| Formula | Symmetry | System | Theory | Defect formation energy [eV] |
|---|---|---|---|---|
| titanium tungsten carbide Ti4WC5 | R-3m, no. 166 | V_{C}^× defect, C-rich conditions | DFT (r2SCAN) | -0.37 |
| Ca4Ag3Sn intermetallic | R-3m, no. 166 | V_{Ca}^× defect, Ca-rich conditions | DFT (r2SCAN) | 1.61 |
| Bi3SbTe6 | R-3m, no. 166 | V_{Te}^× defect, Te-rich conditions | r2SCAN+rVV10 | 1.69 |
| niobium oxide Nb4O5 | P42/nmc, no. 137 | V_{O}^× defect, O-rich conditions | DFT (r2SCAN) | 4.52 |
| magnesium manganese tantalum oxide Mg2Mn2Ta2O9 | P-3c1, no. 165 | V_{O}^× defect, O-rich conditions | DFT (r2SCAN) | 6.39 |
| marcasite LiO2 | Pnnm | neutral Li vacancy, Li-rich | DFT (r2SCAN) | 3.72 |
| Y6GaTe3Se2 | C2/m, no. 12 | V_{Ga}^× defect, Ga-rich conditions | r2SCAN+rVV10 | 2.92 |
| Cu2In2SeS3 | C2, no. 5 | V_{S}^× defect, S-rich conditions | DFT (r2SCAN) | 2.21 |
| Zr2Pd | I4/mcm | neutral Pd vacancy, Pd-rich | DFT (r2SCAN) | 2.62 |
| sodium bismuth selenide NaBiSe2 | R-3m, no. 166 | V_{Se}^× defect, Se-rich conditions | r2SCANh | 2.37 |
| Rh5Ir3 intermetallic | P4/mmm, no. 123 | V_{Ir}^× defect, Ir-rich conditions | DFT (r2SCAN) | 1.56 |
| manganese nitride Mn6N5 | C2/m, no. 12 | V_{N}^× defect, N-rich conditions | DFT (r2SCAN) | 0.79 |
| Ag2SiSeS2 | Cmc21, no. 36 | V_{Ag}^× defect, Ag-rich conditions | r2SCAN+rVV10 | 0.67 |
| potassium tin selenide K2SnSe3 | P21/c, no. 14 | V_{Se}^× defect, Se-rich conditions | DFT (r2SCAN) | 1.27 |
| barium indium nitride Ba3InN | C2/m, no. 12 | V_{N}^× defect, N-rich conditions | DFT (r2SCAN) | 1.40 |
| barium silver germanide BaAg2Ge2 | I4/mmm, no. 139 | V_{Ba}^× defect, Ba-rich conditions | DFT (r2SCAN) | 3.99 |